First-principles data

We ran r2SCAN meta-GGA on the (001) surface of GdS2 (P21/c) (3.9 Å film) and found that its electron affinity is 3.7 eV.
When the neutral point defect Ga$_{V}$ (site 2 of 2) in GaNV$_3$ (Cmcm) (30-atom host supercell) is calculated with rev-vdW-DF2, the density of states within about 0.4 eV of the Fermi level is 0.720 states/eV per atom.
When the (11-20) facet of La$_2$Sc$_3$ (R-3m) (6.8 Å thick film) is calculated with r2SCAN+SOC, the work function is 3.0 eV.
When Ba substituting for Sr (9-fold site) in Sr3Cu2O7 (I4/mmm) (1 in 12) is calculated with r2SCAN+D3(BJ)-ATM+SOC (remark: doubtful: it includes the strain energy of another functional's geometry), the substitution energy is 0.5 eV.
We ran r2SCAN meta-GGA on the point defect Pd$_{Ni}$ (site 3 of 5) in Co$_3$Fe$_4$Ni$_9$ (P-4m2) (11.1% Pd substitution) and found that its lattice constant a is 3.571 Å, its lattice constant c is 14.02 Å, its mean distance from the doped site to its 12 nearest neighbours is 2.563 Å and its change in volume per atom is 2.839 %.
When the (11-20) facet of BeNaP (P-6m2) (9.1 Å thick film) is calculated with SCAN, the ionization potential is 4.1 eV.
We ran DFT-LDA on the (100) surface of Sr2NiO3Cl (P4/nmm) (5.7 Å film) (remark: doubtful: it includes the strain energy of another functional's geometry) and found that its surface energy is 1.2 J/m2.
When the (100) facet of Ag$_2$F$_5$ (C2/c) (13.5 Å thick film) is calculated with HSE06 hybrid DFT, the density of states within about 0.2 eV of the Fermi level is 0.344 states/eV per atom.
When the (100) facet of AsGeNiZr (P4/nmm) (7.4 Å thick film) is calculated with r2SCAN meta-GGA, the work function is 4.5 eV.
When the neutral point defect Va$_{P}$ (site 1 of 6) in ordered InP$_{0.75}$As$_{0.25}$ (Pm) (32-site supercell, all Δμ = 0 relative to the elemental phases) is calculated with r2SCAN+rVV10+SOC (remark: doubtful: it includes the strain energy of another functional's geometry), the formation energy is 2.8 eV.
When the (100) facet of Hg$_2$MgSe$_3$ (Imm2) (6.5 Å thick film) is calculated with r2SCAN meta-GGA, the surface energy is 0.3 J/m2.
When a sheet of HBiSe2O6 is calculated with HISS, the calculated widest gap near the Fermi level is 5.820 eV and the calculated gap between filled and empty levels is 5.820 eV.
When Hf3VS8 (P2/m) is calculated with r2SCAN+D3(BJ), the lattice constant a is 6.151 Å, the lattice constant b is 3.558 Å and the lattice constant c is 11.62 Å.
When the point defect N$_{Se}$ (site 3 of 3) in a sheet of In$_8$S$_3$Se$_3$Te$_2$ (site fraction 1/6) is calculated with HSE06 hybrid DFT (remark: doubtful), the ionization potential is 5.9 eV.
When Cs4Pb3GeSb4 (Cm) is calculated with HSE06 hybrid DFT, the volume is 42 Å³/atom.
We ran r2SCAN meta-GGA on a neutral Pt vacancy in PtCuAl2 (Fm-3m) (32-atom cell, from the pure elements) and found that its formation energy is 3.0 eV.